Computed values

strontium and niobium co-doped ZrO$_{2}$, antipolar orthorhombic phase (Pbca), at 3.12% and 6.25% of cation sites, respectively, zero stress, one Zr$_{29}$Nb$_{2}$SrO$_{64}$ special quasirandom structure (SQS)
functional: r2SCAN+rVV10
Q$_{Bader}$(Nb), mean: 2.88 e
Q$_{Bader}$(Zr), mean: 2.69 e
Q$_{Bader}$(Sr), mean: 1.59 e
Q$_{Bader}$(O), mean: -1.33 e